Within r²SCAN+U, Cu4O(SeO3)3 (P-1) is found to have an E_form of -0.9 eV atom⁻¹. Sc2FeRuRh4B2 (P4/mbm) was studied in r²SCAN, where its magnetic moment per atom equals 0.4 μB/atom. In experiments on Sc2FeRuRh4B2 (phase not stated), the saturation moment per atom is 0.31 μB (4 K, at 2 T).